Computed values

compound, space group, functional, remark, result
antiperovskite La3InO, Pm-3m, PET-OMAD-S (machine-learned potential), -, Hill shear modulus 23.95 GPa; VRH Young's modulus 63.91 GPa; C11 111.7 GPa; C12 40.57 GPa; C44 18.30 GPa; ν (Hill average) 0.334
InCu5Te, P4/mmm, MACE-MPA-0 (machine-learned potential), -, Hill shear modulus 25.95 GPa; VRH Young's modulus 70.77 GPa; C11 106.6 GPa; C12 69.44 GPa; C13 74.91 GPa; C33 135.7 GPa
PbLaSbO6, P312, GGA-PBEsol, -, Hill shear modulus 48.68 GPa; VRH Young's modulus 129.4 GPa; C11 223.4 GPa; C12 123.4 GPa; C13 89.33 GPa
SnInAuZr, Pmmm, PET-OMat-S (machine-learned potential), -, Hill shear modulus 33.09 GPa; VRH Young's modulus 88.51 GPa; ν (Hill average) 0.338; polycrystalline longitudinal sound velocity 3.644 km s⁻¹; polycrystalline shear wave velocity 1.804 km s⁻¹; Debye temperature from elastic constants 217.5 K
SnGeSi8, R3m, GGA-PBEsol, -, Hill shear modulus 48.41 GPa; VRH Young's modulus 121.3 GPa; C11 148.5 GPa; C12 52.57 GPa; C13 41.19 GPa; C33 170.7 GPa
AgCuMgCa3, I4/mmm, PET-OMat-S (machine-learned potential), -, Hill shear modulus 14.46 GPa; VRH Young's modulus 37.47 GPa; highest Γ-point phonon frequency of the simulation cell 193.7 cm^-1; enthalpy of mixing ΔH_mix from the P4/mmm end members Ca3MgAg2 and Ca3MgCu2 6.116 meV/atom; ν (Hill average) 0.296; polycrystalline longitudinal sound velocity 3.890 km s⁻¹
SnCu2MgTeSe3, Cm, GGA-PBEsol, -, Hill shear modulus 19.57 GPa; VRH Young's modulus 52.69 GPa; ν (Hill average) 0.346; polycrystalline longitudinal sound velocity 3.969 km s⁻¹; polycrystalline shear wave velocity 1.925 km s⁻¹; Debye temperature from elastic constants 220.4 K
Ga2Al2Cr, Fmmm, HISS, -, Hill shear modulus 79.57 GPa; VRH Young's modulus 191.8 GPa; highest Γ-point phonon frequency of the simulation cell 444.4 cm^-1; ν (Hill average) 0.205; polycrystalline longitudinal sound velocity 6.756 km s⁻¹; polycrystalline shear wave velocity 4.116 km s⁻¹
YCsTe2, R3m, PET-OMat-S+D3(BJ) (machine-learned potential), -, Hill shear modulus 16.40 GPa; VRH Young's modulus 41.47 GPa; C11 47.07 GPa; C12 18.45 GPa; C13 18.66 GPa; C33 59.07 GPa
Al5GaSb3As3, P3m1, GGA-PBEsol, -, Hill shear modulus 31.12 GPa; VRH Young's modulus 79.53 GPa; C11 103.2 GPa; C12 42.44 GPa; C13 29.77 GPa; C33 127.2 GPa
Bi2Hf3, R-3m, PET-OMat-S (machine-learned potential), -, Hill shear modulus 38.24 GPa; VRH Young's modulus 98.67 GPa; C11 131.2 GPa; C12 55.74 GPa; C13 52.96 GPa; C33 120.9 GPa
MoBaAsO6, P312, GGA-PBEsol, doubtful, Hill shear modulus 38.73 GPa; VRH Young's modulus 102.4 GPa; C11 221.0 GPa; C12 116.3 GPa; C13 46.61 GPa; C33 101.5 GPa
HgZn4STe4, R3m, Stillinger-Weber (force field), -, Hill shear modulus 21.54 GPa; VRH Young's modulus 57.74 GPa; C11 90.49 GPa; C12 47.47 GPa; C13 42.86 GPa; C33 95.00 GPa
MgTiCu2Ga2, P-3m1, PET-OMAD-S (machine-learned potential), -, Hill shear modulus 49.81 GPa; VRH Young's modulus 125.5 GPa; C11 210.0 GPa; C12 78.80 GPa; C13 34.01 GPa; C33 118.8 GPa
Mo2WRu3Ni6, C2/m, SevenNet-l3i5 (machine-learned potential), -, Hill shear modulus 71.42 GPa; VRH Young's modulus 195.1 GPa; highest Γ-point phonon frequency of the simulation cell 256.0 cm^-1; enthalpy of mixing ΔH_mix from the P4/mmm end members WRuNi2 and MoRuNi2 1.701 meV/atom; ν (Hill average) 0.366; polycrystalline longitudinal sound velocity 5.512 km s⁻¹
Mo6TaTi, Amm2, SevenNet-0 (machine-learned potential), -, Hill shear modulus 35.13 GPa; VRH Young's modulus 100.1 GPa; ν (Hill average) 0.424; polycrystalline longitudinal sound velocity 5.085 km s⁻¹; polycrystalline shear wave velocity 1.846 km s⁻¹; Debye temperature from elastic constants 246.7 K
RbGeAs, P3m1, PET-OMat-S (machine-learned potential), -, Hill shear modulus 16.11 GPa; VRH Young's modulus 40.90 GPa; C11 56.08 GPa; C12 18.07 GPa; C13 16.94 GPa; C33 49.99 GPa
Cd2SrO3, P-3m1, r2SCAN meta-GGA, -, Hill shear modulus 48.34 GPa; VRH Young's modulus 128.6 GPa; C11 194.9 GPa; C12 100.3 GPa; C13 89.35 GPa
Ta2SiGe, Amm2, PET-OMAD-S (machine-learned potential), -, Hill shear modulus 76.71 GPa; VRH Young's modulus 202.1 GPa; ν (Hill average) 0.317; polycrystalline longitudinal sound velocity 4.830 km s⁻¹; polycrystalline shear wave velocity 2.499 km s⁻¹; Debye temperature from elastic constants 333.1 K
Al6CuRu, Fm-3m, PET-OMAD-S (machine-learned potential), -, Hill shear modulus 42.55 GPa; VRH Young's modulus 115.0 GPa; C11 189.2 GPa; C12 98.21 GPa; C44 40.67 GPa; ν (Hill average) 0.351
Ag4CuSi, P4/mmm, PET-OMat-S (machine-learned potential), -, Hill shear modulus 17.98 GPa; VRH Young's modulus 50.26 GPa; C11 107.5 GPa; C12 66.52 GPa; C13 71.79 GPa; C33 100.7 GPa
BiSbS2Te, Cm, PET-OMAD-S+D3(BJ) (machine-learned potential), -, Hill shear modulus 21.36 GPa; VRH Young's modulus 55.66 GPa; highest Γ-point phonon frequency of the simulation cell 249.5 cm^-1; ν (Hill average) 0.303
NbWTi2C4, P4mm, PET-MAD-S 1.6 (machine-learned potential), -, Hill shear modulus 166.9 GPa; VRH Young's modulus 413.0 GPa; C11 469.4 GPa; C12 223.6 GPa; C13 94.27 GPa; C33 592.4 GPa
ScNaGeO4, I-4, GGA-PBEsol, -, Hill shear modulus 16.86 GPa; VRH Young's modulus 44.33 GPa; C11 53.18 GPa; C12 27.59 GPa; C13 34.96 GPa